Calculated properties

r²SCAN run on fcc nickel, neutral point defect H_i, 27-atom cell, from the pure elements finished: formation energy = 0.19 eV
GGA-PBEsol run on stillwellite-type BLaO5Si (space group P31, no. 144), neutral point defect Si_i, 24-atom cell, from the pure elements finished: formation energy = 4.88 eV
HISS run on As2BaMnO8 (space group C2/m, no. 12), (100) face, 4.0 Å film (remark: not the ground state) finished: calculated band gap = 1.96 eV
HSE run on La4YCu5 (space group P4/mmm), K substituting for La (14-fold site), 12.5% K finished: density of states within about 0.4 eV of the Fermi level = 0.723 states/eV per atom
PET-OMAD-S (machine-learned potential) run on Mg2Cd3Te5 (space group C2), (100) surface, 5.1 Å film finished: surface energy = 0.44 J/m²
r²SCAN run on TiVPt3Si5 (space group P3m1) finished: lattice constant a = 3.871 Å, lattice constant c = 12.59 Å
r²SCAN run on BaGa2Al4 (space group Cmmm), (110) surface, 8.6 Å film finished: work function = 3.92 eV
r2SCAN+SOC run on CrB-type AlZr (space group Cmcm, no. 63), point defect Na_Zr, 1 in 12 (remark: doubtful: it includes the strain energy of another functional's geometry) finished: substitution energy = 2.55 eV
r²SCAN run on YSc2Rh3 (space group P4/mmm), neutral Sc-on-Y antisite, 24-atom cell, from the pure elements finished: formation energy = -0.37 eV
r²SCAN run on Au5Cu3Sn8 (space group P-3m1, no. 164), neutral point defect B_i, 48-atom cell finished: largest shift of a host atom = 1.139 Å
r²SCAN run on Ga4NP2As (space group Cm), Se substituting for P (site 2 of 2), 1 in 8 finished: lattice constant a = 12.35 Å, lattice constant b = 3.766 Å, lattice constant c = 6.482 Å, mean distance from the doped site to its 4 nearest neighbours = 2.498 Å, change in volume per atom = 1.485 %
r2SCAN+rVV10 run on ordered PdGe0.25Si0.75 (space group Pm, no. 6), point defect Sn_Si (site 3 of 3), 1 in 12 finished: substitution energy = 0.24 eV